Simulation summary

formula  case  functional  remark  result
clean Cu(111)  reaction Ru(EtCp)2 → Ru(EtCp)* + EtCp* (Ru(EtCp)2 = bis(ethylcyclopentadienyl)ruthenium) at a full inhibitor layer of butyltrihydroxysilane (bound by Si(nBu)(OH)3 → SiC4H11O3* + ½ H2; 5.4 per nm²), less one molecule per cell,, lateral cell area: 1.48 nm²  r2SCAN+rVV10  not checked against measurements; a surface atom is drawn up, over an unknown barrier; from a constrained structure, not a true saddle; the inhibitors move aside, over an unknown barrier; the reference layer relaxed to a lower form  transition-state energy (relative to the separated reactants) 3.67 eV; activation barrier (from the adsorbed state) 4.22 eV
aminated monoclinic HfO2(001), with 3.8 bridging NH2 and 3.8 bridging OH per nm²  HfCl4 adsorbed, 1.06 nm² cell  r2SCAN+rVV10  the slab has a lower form  change in the cell's dipole moment on adsorption (positive if its positive end points outward) -0.89 e Å; zero-point correction to the adsorption energy 0.03 eV; harmonic entropy of adsorption (250 °C, 1 bar) -182 J/(mol K)
clean (100) surface of TiN  reaction Si2Cl6 → Si(SiCl3)Cl2* + Cl* at a full inhibitor layer of butanethiol (bound by BuSH → C4H9S* + ½ H2; 5.6 per nm²), less one molecule per cell,, lateral cell area: 1.78 nm²  rev-vdW-DF2//r2SCAN+rVV10  not checked against measurements; from a constrained structure, not a true saddle; the inhibitors move aside, over an unknown barrier; the reference layer relaxed to a lower form; the top may be a constrained point on the way into the layer  transition-state energy (relative to the separated reactants) 1.03 eV; shift of the transition-state energy by the inhibitor (inhibited less uninhibited surface, each at its best site) 3.63 eV
low-cristobalite SiO2(101) carrying 4.9 single (non-geminal) silanols per nm²  reaction O-H* + Hf(NEtMe)4 → O-Hf(NEtMe)3* + HNEtMe (Hf(NEtMe)4 = tetrakis(ethylmethylamido)hafnium), surface cell area 1.63 nm², p = 10 Pa  transition-state theory on ωB97M-V//r2SCAN+rVV10  not checked against measurements; an upper limit  Arrhenius activation energy of desorption of the gaseous product (250 °C) 0.79 eV; log10 of the rate constant of desorption of the gaseous product in s⁻¹ (250 °C) 11.7
bare a-Al2O3  bis(ethylbenzene)molybdenum adsorbed, surface cell area 1.11 nm², p = 10 Pa  transition-state theory on optB88-vdW//r2SCAN+rVV10  not checked against measurements; crowded by its periodic images; includes a rearrangement of the surface; one patch of a glass that a learned potential made  log10 of the equilibrium fractional coverage by the intact molecule, ignoring reactions (250 °C) 0.0
clean Co(0001)  (1-ethyl-1,4-cyclohexadiene)(ethylbenzene)ruthenium adsorbed, lateral cell area: 1.47 nm²  transition-state theory on rev-vdW-DF2//r2SCAN+rVV10  this method missed its lab check on desorption; the adsorbed molecule has a nearly broken bond  Arrhenius activation energy of molecular desorption (250 °C) 1.96 eV; log10 of the rate constant of molecular desorption in s⁻¹ (150 °C) -4.9; log10 of the rate constant of molecular desorption in s⁻¹ (250 °C) -0.4; log10 of the rate constant of molecular desorption in s⁻¹ (350 °C) 2.6; log10 of the rate constant of molecular desorption in s⁻¹ (450 °C) 4.7
clean W(110)  Si2Cl6 adsorbed on a full inhibitor layer of butanethiol (bound by BuSH → C4H9S* + ½ H2; 6.1 per nm²), less one molecule per cell,, surface cell area 1.48 nm², p = 10 Pa  transition-state theory on optB88-vdW//r2SCAN+rVV10  not checked against measurements; the reference layer relaxed to a lower form; with estimated vibrations  log10 of the equilibrium fractional coverage by the intact molecule, ignoring reactions (400 °C) -8.3
Si0.5Ge0.5(100), with OH on each dimer's Si and H on its Ge, on alternate sides of the row  MoF6 adsorbed, 1.22 nm² cell  transition-state theory on rev-vdW-DF2//r2SCAN+rVV10  not checked against measurements; an electron probably moves on adsorption; one random arrangement of the alloy  Arrhenius activation energy of molecular desorption (250 °C) 0.84 eV; log10 of the rate constant of molecular desorption in s⁻¹ (150 °C) 5.7; log10 of the rate constant of molecular desorption in s⁻¹ (250 °C) 7.6; log10 of the rate constant of molecular desorption in s⁻¹ (350 °C) 8.9; log10 of the rate constant of molecular desorption in s⁻¹ (450 °C) 9.8
Mo(110)-(2×1)-O (0.5 ML, threefold hollow sites)  reaction MoO2Cl2 → MoOCl2* + O*, lateral cell area: 1.12 nm²  RPBE//r2SCAN+rVV10  r2SCAN+rVV10 missed its lab check on barriers; a bond of the adsorbed molecule is much longer than in the gas; a higher saddle may lie on the way  activation barrier (from the adsorbed state) 0.21 eV
amorphous Si2N2O surface model with NH2, OH and NH groups at respective areal densities of 1.7, 3.4 and 3.4 nm⁻²  reaction O-[C3H9Si]* + Hf(NMe2)4 → O-Hf(NMe2)3* + [C3H9Si]NMe2 (Hf(NMe2)4 = tetrakis(dimethylamido)hafnium) at a full inhibitor layer of (dimethylamino)trimethylsilane (bound by SiMe3(NMe2) + H* → SiC3H9* + C2H7N; 2.5 per nm²), surface cell area 1.18 nm², p = 10 Pa  transition-state theory on optB88-vdW//r2SCAN+rVV10  not checked against measurements; an unconfirmed saddle; its edge-sharing tetrahedra may be unusually reactive; one patch of a glass that a learned potential made; the slab has a lower form; with estimated vibrations  log10 of the rate constant of the reaction from the adsorbed state in s⁻¹ (250 °C) -20.1
Ru(0001), with a quarter layer of O in hcp hollows (2×2)  MoCl5 adsorbed on a full inhibitor layer of aniline (bound by aniline → C6H6N* + ½ H2; 4.0 per nm²), 1.76 nm² cell  transition-state theory on optB88-vdW//r2SCAN+rVV10  not checked against measurements; each molecule is taken to wait as the bound ion; the adsorbed precursor is ionized, so this holds only at about one per cell; with estimated vibrations  Arrhenius activation energy of molecular desorption (400 °C) 1.42 eV; log10 of the rate constant of molecular desorption in s⁻¹ (250 °C) 3.2; log10 of the rate constant of molecular desorption in s⁻¹ (400 °C) 6.2; log10 of the rate constant of molecular desorption in s⁻¹ (550 °C) 8.1
θ-TaN(0001), with a full layer of NH in the places of the next N  reaction N-H* + Hf(NMe2)4 → N-Hf(NMe2)3* + HNMe2 (Hf(NMe2)4 = tetrakis(dimethylamido)hafnium), 0.89 nm² cell, gas at 10 Pa  transition-state theory on rev-vdW-DF2//r2SCAN+rVV10  this method missed its lab check on sticking probabilities; a structure isn't fully relaxed; crowded by its periodic images; its electronic state is in doubt  Arrhenius activation energy of the reaction from the adsorbed state (250 °C) 0.83 eV; log10 of the rate constant of the reaction from the adsorbed state in s⁻¹ (250 °C) 0.5; log10 of the reverse rate constant in s⁻¹ (250 °C) 7.5
wurtzite CoO(0001) with 5.7 bridging OH per nm² (a model of cobalt's native oxide)  reaction HfCl4 → HfCl3* + Cl* at a full inhibitor layer of 3-hexyne (bound by hexyne + H* → C6H11*; 2.8 per nm²), 1.40 nm² cell  rev-vdW-DF2//r2SCAN+rVV10  not checked against measurements; in the adsorbed product the ligand only bridges to the surface; this method nearly closes the oxide's gap  reaction energy (from the separated reactants to the adsorbed products) -0.42 eV
non-crystalline Si3N4 with 4.3 surface NH2 and 4.3 surface NH per square nanometer  MoCl5 adsorbed on a full inhibitor layer of phenol (bound by phenol → C6H5O* + H*; 1.7 per nm²), lateral cell area: 1.16 nm²  r2SCAN+rVV10  not checked against measurements; one patch of a glass that a learned potential made; the slab has a lower form  molecular adsorption energy (negative if bound) -1.58 eV
bare C54-TiSi2(001)  reaction C6H6N* + H2 → aniline + H* at a full inhibitor layer of aniline (bound by aniline → C6H6N* + H*; 4.5 per nm²), 1.57 nm² cell, gas at 10 Pa  transition-state theory on r2SCAN+rVV10  this method missed its lab check on layers' densities and losses; other bonds change too; the slab has a lower form  log10 of the reverse rate constant in s⁻¹ (250 °C) 3.2; Arrhenius activation energy of desorption of the gaseous product (250 °C) 1.62 eV; log10 of the prefactor of desorption of the gaseous product in s⁻¹ (250 °C) 18.1; log10 of the rate constant of desorption of the gaseous product in s⁻¹ (250 °C) 2.5
amorphous TiO2 at an OH density of 4.1 per nm² on which Mo(cht)(CO)3 has bound as O-Mo(CO)3(cht·H)* by taking H from a surface O-H*  reaction Mo(CO)3(cht·H)* + H2 → Mo(CO)2(cht·H)(H2)* + CO, lateral cell area: 1.46 nm²  optB88-vdW//r2SCAN+rVV10  not checked against measurements; a lower path may exist; one patch of a glass that a learned potential made; the ligand could probably leave far faster unaided  activation barrier (from the adsorbed state) 0.92 eV; transition-state energy (relative to the separated reactants) 0.80 eV
AlN(0001), with NH2 on three in four of the top Al atoms and NH3 on the rest  reaction N-H* + MoO2Br2 → N-MoO2Br* + HBr, 1.00 nm² cell  ωB97M-V//r2SCAN+rVV10  not checked against measurements; the polar slab has an unscreened field  reaction energy (from the separated reactants to the separated products, with the surface annealed) -0.25 eV
amorphous MoO3 with 4.1 OH/nm² (model of the native oxide on Mo)  reaction O-H* + Ru(tmm)(CO)3 → O-Ru(CO)3(tmm·H)* (Ru(tmm)(CO)3 = tricarbonyl(trimethylenemethane)ruthenium) at a full inhibitor layer of pyridine (bound by pyridine → C5H4N* + H*; 2.0 per nm²), less one molecule per cell,, surface cell area 1.46 nm², p = 10 Pa  transition-state theory on optB88-vdW//r2SCAN+rVV10  not checked against measurements; a structure isn't fully relaxed; from a constrained structure, not a true saddle; one patch of a glass that a learned potential made; with estimated vibrations  Arrhenius activation energy of the reaction from the adsorbed state (250 °C) 0.67 eV; log10 of the rate constant of the reaction from the adsorbed state in s⁻¹ (250 °C) 6.7; log10 of the reverse rate constant in s⁻¹ (250 °C) 4.9; log10 of the forward rate per site in s⁻¹, ignoring the reverse reaction (250 °C) 1.1
W native oxide, modeled as a-WO3 with 4.1 OH/nm²  tetrakis(dimethylamido)hafnium adsorbed on a full inhibitor layer of 3-hexyne (bound by hexyne + H* → C6H11*; 2.7 per nm²), less one molecule per cell,, lateral cell area: 1.46 nm²  transition-state theory on optB88-vdW//r2SCAN+rVV10  not checked against measurements; one patch of a glass that a learned potential made; with estimated vibrations  Arrhenius activation energy of molecular desorption (250 °C) 1.18 eV; log10 of the rate constant of molecular desorption in s⁻¹ (150 °C) 5.0; log10 of the rate constant of molecular desorption in s⁻¹ (250 °C) 7.7; log10 of the rate constant of molecular desorption in s⁻¹ (350 °C) 9.5
disordered RuO2 layer on Ru(0001), with 3.8 OH per nm² (a model of ruthenium's native oxide)  reaction Ru(tmm)(CO)3 → Ru(tmm)(CO)2* + CO (Ru(tmm)(CO)3 = tricarbonyl(trimethylenemethane)ruthenium) at a full inhibitor layer of 3-hexyne (bound by hexyne → C6H10*; 0.6 per nm²), 1.57 nm² cell  optB88-vdW//r2SCAN+rVV10  not checked against measurements; a spectator ligand has slipped on or left its metal; from a constrained structure, not a true saddle; its electronic state is in doubt; one patch of a glass that a learned potential made; the true top may be higher  transition-state energy (relative to the separated reactants) 0.37 eV; shift of the transition-state energy by the inhibitor (inhibited less uninhibited surface, each at its best site) 0.07 eV
clean Ta(110)  reaction Ru(EtCp)2 → C14H17Ru* + H* (by C-H scission; Ru(EtCp)2 = bis(ethylcyclopentadienyl)ruthenium), lateral cell area: 1.23 nm²  r2SCAN+rVV10  -  Bader charge of the reacting Ta atom at the transition state 0.31 e; Bader charge of the reacting C atom at the transition state -0.64 e; Bader charge of the reacting H atom at the transition state -0.22 e
hydroxylated hexagonal La2O3(0001) slab with a surface OH concentration of 10.0 nm⁻²  reaction MoF6 → MoF5* + F*, surface cell area 1.20 nm², p = 10 Pa  transition-state theory on rev-vdW-DF2//r2SCAN+rVV10  this method missed its lab check on sticking probabilities; includes a surface proton's move; other bonds change too; the slab has a lower form; the surface has many forms, and lower ones may exist  Arrhenius activation energy of the reaction from the adsorbed state (250 °C) 0.79 eV; log10 of the rate constant of the reaction from the adsorbed state in s⁻¹ (250 °C) 6.9; log10 of the forward rate per site in s⁻¹, ignoring the reverse reaction (250 °C) 4.2
clean Pt(111)  reaction MoCl5 → MoCl4* + Cl* at a full inhibitor layer of butanal (bound by butanal → C4H7O* + ½ H2; 5.4 per nm²), surface cell area 1.67 nm², p = 10 Pa  transition-state theory on r2SCAN+rVV10  not checked against measurements; the adsorbed precursor is ionized, so this holds only at about one per cell; the inhibitors move aside, over an unknown barrier; the reference layer relaxed to a lower form; with estimated vibrations  Arrhenius activation energy of the reaction from the adsorbed state (400 °C) 1.35 eV; log10 of the prefactor of the reaction from the adsorbed state in s⁻¹ (400 °C) 11.9; log10 of the rate constant of the reaction from the adsorbed state in s⁻¹ (400 °C) 1.8; log10 of the forward rate per site in s⁻¹, ignoring the reverse reaction (400 °C) -5.0
unpassivated (111)-oriented CoSi2 with a terminal Si-Co-Si trilayer  reaction Hf(NMe2)4 → C8H23HfN4* + H* (by C-H scission; Hf(NMe2)4 = tetrakis(dimethylamido)hafnium) at a full inhibitor layer of butanethiol (bound by BuSH → C4H9S* + H*; 3.6 per nm²), less one molecule per cell,, lateral cell area: 1.10 nm²  optB88-vdW//r2SCAN+rVV10  not checked against measurements; other bonds change too  reaction energy (from the separated reactants to the adsorbed products) -0.44 eV
amorphous Ta2O5 with 4.7 OH per nm²  reaction O-H* + Mo(MeCp)(CO)2(NO) → O-Mo(CO)2(NO)* + MeCpH (Mo(MeCp)(CO)2(NO) = dicarbonyl(methylcyclopentadienyl)(nitrosyl)molybdenum), 1.27 nm² cell  ωB97M-V//r2SCAN+rVV10  r2SCAN+rVV10 missed its lab check on barriers; one patch of a glass that a learned potential made; the slab has a lower form  activation barrier (from the adsorbed state) 1.73 eV; transition-state energy (relative to the separated reactants) 0.25 eV
clean NiSi(010) (Pnma setting, b the shortest axis)  reaction Mo(CO)6 → Mo(CO)5* + CO*, lateral cell area: 1.13 nm²  r2SCAN+rVV10  the slab has a lower form  Bader charge of the reacting Ni atom at the transition state -0.38 e; Bader charge of the reacting Mo atom at the transition state 1.45 e; Bader charge of the reacting C atom at the transition state 0.85 e
Si(110) surface with each topmost Si atom capped by one hydrogen atom  reaction Si-H* + Ge2H6 → Si-GeH2(GeH3)* + H2, surface cell area 1.25 nm², p = 10 Pa  transition-state theory on ωB97M-V//r2SCAN+rVV10  r2SCAN+rVV10 missed its lab check on sticking probabilities; a lower path may exist; with estimated vibrations  log10 of the rate constant of the reaction from the adsorbed state in s⁻¹ (250 °C) -15.2
4H-SiC(0001) with 1 ML of OH (one atop each surface Si)  tricarbonyl(2,3-dimethylbutadiene)ruthenium adsorbed, lateral cell area: 0.98 nm²  ωB97M-V//r2SCAN+rVV10  not checked against measurements; on the hexagonally stacked one of this polytype's two terraces  molecular adsorption energy (negative if bound) -0.66 eV
bare Ru(0001) versus β-Si3N4(0001) with 6.0 Si-H and 6.0 NH per nm²  initial uptake of RuO4 with no inhibitor, precursor pressure of 10 Pa  transition-state theory on optB88-vdW//r2SCAN+rVV10 (no better than guessing on published processes)  r2SCAN+rVV10 missed its lab check on sticking probabilities; first steps on ideal surfaces, not a film's selectivity; this approach missed its lab check on selectivity; uptake on Ru(0001) may be too high  log10 of the uptake rate on Ru(0001) over that on H-terminated Si3N4 (150 °C) 0.7; log10 of the uptake rate on Ru(0001) over that on H-terminated Si3N4 (250 °C) 1.1; log10 of the uptake rate on Ru(0001) over that on H-terminated Si3N4 (350 °C) 1.4
hydroxylated (-111) surface of monoclinic ZrO2, with 4.5 bridging OH groups per nm²  reaction Zr(NMe2)4 → Zr(NMe2)3* + NMe2* (Zr(NMe2)4 = tetrakis(dimethylamido)zirconium) at a full inhibitor layer of acetylacetone (enol) (bound by Hacac + OH* → C5H7O2* + H2O; 3.0 per nm²), lateral cell area: 1.33 nm²  optB88-vdW//r2SCAN+rVV10  not checked against measurements; from a constrained structure, not a true saddle  transition-state energy (relative to the separated reactants) 3.13 eV; activation barrier (from the adsorbed state) 3.98 eV; shift of the transition-state energy by the inhibitor (inhibited less uninhibited surface, each at its best site) 4.56 eV
amorphous InGaZnO4 with 6.9 OH per nm²  reaction Mo(PhEt)2 → MoC8H10(H)* + C8H10* (addition of the surface's O-H to its PhEt ligand and its Mo, with what it took from the surface in brackets, in which further bonds part too; Mo(PhEt)2 = bis(ethylbenzene)molybdenum), 1.16 nm² cell  optB88-vdW//r2SCAN+rVV10  not checked against measurements; one patch of a glass that a learned potential made; the slab has a lower form  reaction energy (from the separated reactants to the adsorbed products, with the surface annealed) -0.80 eV